Calculated properties

CaCo2Si2 (I4/mmm) | r2SCAN meta-GGA | bulk modulus: 120 GPa
Mg6TiO8 (Fm-3m) | r²SCAN+rVV10 | bulk modulus: 151 GPa
MgPd2Si (Pnma) | r²SCAN+rVV10 | bulk modulus: 129 GPa
Tm3Sc2Al3O12 garnet | r2SCAN meta-GGA | bulk modulus: 179 GPa
cadmium manganite (I41/amd) | r²SCAN+U | bulk modulus: 132 GPa
C15b ZrCu5 | DFT (PBEsol) | bulk modulus: 160 GPa
InAsSe (Pnma) | r²SCAN+rVV10 | bulk modulus: 31 GPa
Hf3SnC (Cmcm) | r2SCAN meta-GGA | bulk modulus: 144 GPa
MgCdSe2 (Pmn21) | r²SCAN+rVV10 | bulk modulus: 52 GPa
Sr2Hf3O8 (C2/m) | r2SCAN meta-GGA | bulk modulus: 119 GPa
Tb6Ni2Hg (Immm) | r2SCAN meta-GGA | bulk modulus: 61 GPa
glaserite tripotassium sodium disulfate | r²SCAN+rVV10 | bulk modulus: 42 GPa
NaSnN (P63mc) | r²SCAN+rVV10 | bulk modulus: 62 GPa
Gd2Co3Ga9 (Cmcm) | r2SCAN meta-GGA | bulk modulus: 119 GPa
Cu2GeTe2Se (Cc) | r2SCAN meta-GGA | bulk modulus: 58 GPa
Zr3VFe8 (R3m) | r2SCAN meta-GGA | bulk modulus: 139 GPa
Cd2Ge3O8 (C2/m) | r2SCAN meta-GGA | bulk modulus: 165 GPa
Y4Cu2AuSb8 (P-4m2) | r²SCAN+rVV10 | bulk modulus: 77 GPa
Sc2HfO5 (Cmcm) | r2SCAN meta-GGA | bulk modulus: 170 GPa
Al4GeSb2Te (I-42m) | r²SCAN+rVV10 | bulk modulus: 57 GPa
MgHg3S4 (P-43m) | r2SCAN meta-GGA | bulk modulus: 59 GPa
DyCd2 (P6/mmm) | r2SCAN meta-GGA | bulk modulus: 62 GPa
AgRu2V3O12 (P-1) | r²SCAN+U | bulk modulus: 85 GPa
RaCo2(PO4)2 (P-3) | r²SCAN+U | bulk modulus: 74 GPa
Sc3TeI7 (P3m1) | r²SCAN+rVV10 | bulk modulus: 18 GPa
CuP3O9 (P212121) | r²SCAN+U | bulk modulus: 53 GPa
LiSi2P3 (Cmc21) | r²SCAN+rVV10 | bulk modulus: 71 GPa
Cs2TlMgBr6 (Fm-3m) | r²SCAN+rVV10 | bulk modulus: 26 GPa
FeC3O3S (P-1) | r2SCAN meta-GGA | bulk modulus: 5 GPa
AsTeSe3 (P21/m) | r²SCAN+rVV10 | bulk modulus: 33 GPa
lanthanum arsenate (I41/amd) | r2SCAN meta-GGA | bulk modulus: 117 GPa
double perovskite Dy2NiRuO6 | r2SCAN meta-GGA | bulk modulus: 195 GPa